Calculated properties

We ran r²SCAN on YAgS2 [P2/m] and found that its energy separation ΔE to the next valence band is 0.09 eV.
When CaCu2S2 [I41/amd] is calculated with r²SCAN, the energy separation ΔE to the next valence band is 0.00 eV.
When Ga2TeS2 [Cc, #9] is calculated with r²SCAN, the energy separation ΔE to the next valence band is 1.07 eV.
We ran r2SCAN+rVV10 on RbBrCl4 [P-1, #2] and found that its energy separation ΔE to the next valence band is 0.06 eV.
We ran r2SCAN+rVV10 on CsBaNbSe4 [P21/m, #11] and found that its energy separation ΔE to the next valence band is 0.08 eV.
When solongoite (Ca2[B3O4(OH)4]Cl) is calculated with r²SCAN, the energy separation ΔE to the next valence band is 0.00 eV.
We ran r²SCAN on chalcopyrite silver aluminum selenide and found that its energy separation ΔE to the next valence band is 0.20 eV.
We ran r2SCAN+rVV10 on Cu2SnCl6 [R-3] and found that its energy separation ΔE to the next valence band is 0.00 eV.
When GeSi7 [P-43m, #215] is calculated with r²SCAN, the energy separation ΔE to the next valence band is 0.00 eV.
We ran r²SCAN on Ag9BS6 [P1, #1] and found that its energy separation ΔE to the next valence band is 0.03 eV.
We ran r2SCAN+rVV10 on Tl3BrCl2 [Immm, #71] and found that its energy separation ΔE to the next valence band is 0.62 eV.
When Cs3PaTe8 [I-42m, #121] is calculated with r2SCAN+rVV10, the energy separation ΔE to the next valence band is 0.34 eV.
We ran r2SCAN+rVV10 on CsSnI3 [Pnma] and found that its energy separation ΔE to the next valence band is 0.69 eV.
When Rb4ZnSi2O7 [P-1, #2] is calculated with r²SCAN, the energy separation ΔE to the next valence band is 0.42 eV.
When Sr4Hf3O10 [Cmce, #64] is calculated with r²SCAN, the energy separation ΔE to the next valence band is 0.00 eV.
When NaEr(SO4)2 [P21/m, #11] is calculated with r²SCAN, the energy separation ΔE to the next valence band is 0.00 eV.
When K2PbI4 [Cmmm] is calculated with r2SCAN+rVV10, the energy separation ΔE to the next valence band is 0.42 eV.
When LaCuMgSe3 [P21/m] is calculated with r²SCAN, the energy separation ΔE to the next valence band is 0.18 eV.
When C8H9NO3 [P-1, #2] is calculated with r2SCAN+rVV10, the energy separation ΔE to the next valence band is 0.01 eV.
When Tl2BaMo2O8 [R-3m, #166] is calculated with r²SCAN, the energy separation ΔE to the next valence band is 0.60 eV.
We ran r²SCAN on holmium tantalate [P2/c, #13] and found that its energy separation ΔE to the next valence band is 0.10 eV.
When Sr3MgTa2O9 [P-3m1] is calculated with r²SCAN, the energy separation ΔE to the next valence band is 0.00 eV.
When Lu(SeO3)F [P21/m, #11] is calculated with r²SCAN, the energy separation ΔE to the next valence band is 0.00 eV.
When LiIn3F6 [Fm-3m, #225] is calculated with r²SCAN, the energy separation ΔE to the next valence band is 0.10 eV.